First-principles data

4H-SiC crystal grown in hydrogen (10^−1 bar, 2200 °C, anion share 1) with B incorporated at 10^19.5 cm⁻³ by VASP (PBEsol with hybrid band edges) (remark: hydrogen from H2 or its compound with the anion, whichever gives it the lower chemical potential) => log₁₀ of the free-hole density n_h in cm⁻³ 16.87, compensating charge density (log10 of the value in cm⁻³) 17.12, dopant supersaturation -0.141 eV